| crystal | space group | theory | Cr 3d PDOS at EF (states/eV/Cr atom) | Ta 5d PDOS at EF (states/eV/Ta atom) | Te 5s PDOS at EF (states/eV/Te atom) | Te 5p PDOS at EF (states/eV/Te atom) |
|---|---|---|---|---|---|---|
| Cr2 Ta1 Te6 | C2/m, monoclinic | r²SCAN+rVV10 | 0.17 | 0.54 | 0.005 | 0.28 |